[DFT (r2SCAN)] Nb2N (P4/mmm): volumetric mass density = 8.13 g/cm^3, crystal binding energy relative to isolated atoms = 6.77 eV/atom, density of states at the Fermi energy = 0.777 per eV per atom; vs measured: Nb2N (phase not stated): density = 8.08 g/cm³
[hybrid DFT (HSE06)] Mg2GeTa2O9 (R3c): theoretical lowest direct bandgap = 5.20 eV, theoretical E_gap with SO coupling = 4.85 eV, volumetric mass density = 7.22 g/cm^3, energy above the convex hull of competing phases = 103 meV per atom
[r2SCAN+U] Cs2InHfV3O12 (P2_13): magnetization M = 0.00 Bohr magnetons per atom
[r2SCAN+rVV10] K2Cu4Si3Te9 (Im-3): bulk modulus = 22 GPa
[DFT-PBEsol] Rh2Ir (P6_3/mmc): volumetric mass density = 16.08 g/cm^3, density of states at the Fermi energy = 1.23 per eV per atom
[DFT (r2SCAN)] CrRh3O6 (Pc): mean atomic volume = 10.4 Å³ per atom
[DFT (r2SCAN)] Ti3MoC4 (I4/mmm): volumetric mass density = 5.91 g/cm^3, energy above the convex hull of competing phases = 42 meV per atom, crystal binding energy relative to isolated atoms = 7.04 eV/atom, density of states at the Fermi energy = 0.28 per eV per atom
[DFT (r2SCAN)] Pb2Sb2O7 (I4_1md): formation enthalpy = -1.42 eV/atom
[DFT (r2SCAN)] LiTcGa2 (Fm-3m): volumetric mass density = 7.33 g/cm^3, energy above the convex hull of competing phases = 159 meV per atom, crystal binding energy relative to isolated atoms = 3.54 eV/atom, density of states at the Fermi energy = 0.39 per eV per atom
[phonons alone in r2SCAN, at 300 K] Cu4AlSi (P2_1/m), spin-orbit: if heavy: r2SCAN electron-phonon resistivity at 300 K, SOC-corrected where applicable = 7.03 uOhm cm, r2SCAN electron mean free path at 300 K, including any spin-orbit correction = 22.5 nm
[r2SCAN+rVV10] ZrNbS4 (P-3m1): bulk modulus = 39 GPa
[Boltzmann equation in PET-MAD, on a structure that the potential relaxed and DFT didn't] Cs3As7 (Cmc2_1), temperature: 300: phonon ⟨Γ/ω⟩ at 300 K (MLIP, BTE) = 8.91 %
[r2SCAN+rVV10] Hg2AuAlTe4 (I-42m): formation enthalpy = -0.24 eV/atom
[DFT (r2SCAN)] Ac4GeS3 (I4/mmm): formation enthalpy = -2.02 eV/atom
[hybrid DFT (HSE06)] Sm3MgAlS7 (P63): formation enthalpy = -1.99 eV/atom
[hybrid DFT (HSE06)] Y2HfGeTe6 (C2/m): theoretical energy gap = 1.22 eV